Calculated properties

Zn3SnO5 [Pmma]
functional: r²SCAN+rVV10
formation energy: -1.74 eV per atom

LaRuF₇ [Cmmm, #65]
functional: r²SCAN+rVV10
formation energy: -2.97 eV per atom

Co₃O₂F₄ [P4₂/mnm, #136]
functional: r²SCAN
formation energy: -1.84 eV per atom

Sc₃AsSe₆ [C2/m, #12]
functional: r²SCAN+rVV10
formation energy: -1.44 eV per atom

BaTi₂Bi₂ [I4/mmm, #139]
functional: r²SCAN
formation energy: -0.56 eV per atom

Hf₂S₅ [C2/m, #12]
functional: r²SCAN+rVV10
formation energy: -1.55 eV per atom

MgAuInS₂ [P2₁/m, #11]
functional: r²SCAN+rVV10
formation energy: -0.94 eV per atom

Li₃MnAl₃O₇ [R-3m, #166]
functional: r²SCAN+U
formation energy: -2.84 eV per atom

MgFe₂Ni₃Sb₃ [I-4m2, #119]
functional: r²SCAN
formation energy: -0.20 eV per atom

HfZrSn₂O₆ [P2₁/c, #14]
functional: r²SCAN+rVV10
formation energy: -2.85 eV per atom

ZrPd₂ [I4/mmm, #139]
functional: r²SCAN
formation energy: -0.79 eV per atom

Pb₂ZrO₅ [P2₁/c, #14]
functional: r²SCAN+rVV10
formation energy: -2.09 eV per atom

Cu2FeSc3O7 [R3m]
functional: HSE06
formation energy: -2.60 eV per atom

Ba₂NdTi₃H₃O₆ [P6₃/mmc, #194]
functional: r²SCAN
formation energy: -2.44 eV per atom

Zn₂Ti₂O₅ [Cm, #8]
functional: r²SCAN+U
formation energy: -2.53 eV per atom

V₃O₅ [C2/c, #15]
functional: r²SCAN+U
formation energy: -2.41 eV per atom
measured: V3O5 (P2/c): formation enthalpy = -1933 kJ/mol (298 K)

Y2Te2S [C2/c]
functional: r²SCAN+rVV10
formation energy: -1.92 eV per atom

ScZrO₃ [R32, #155]
functional: r²SCAN
formation energy: -3.47 eV per atom

Sc₂Bi [P4/nmm, #129]
functional: r²SCAN+rVV10
formation energy: -0.68 eV per atom

TiVGa [P6₃/mmc, #194]
functional: GGA-PBEsol
formation energy: -0.35 eV per atom

CaNiScO₄ [P2₁/c, #14]
functional: r²SCAN+U
formation energy: -2.69 eV per atom

Cu4Bi2O [P21/m]
functional: r²SCAN+rVV10
formation energy: -0.24 eV per atom

HfMnCoAl [P4/nmm, #129]
functional: r²SCAN
formation energy: -0.38 eV per atom

Li4Ba4ScB30 [P4/m]
functional: r²SCAN
formation energy: -0.37 eV per atom